First-principles data

Compound & Symmetry & System & Theory & Remark & Maximum binding energy among the configurations examined (attraction positive) [eV] \\
\hline
Cu & Fm-3m, cubic & H_i–H_i defect pair, supercell, N$_{sites}$ = 108 & PBEsol on rescaled r2SCAN geometries & not checked against measurements & 0.006 \\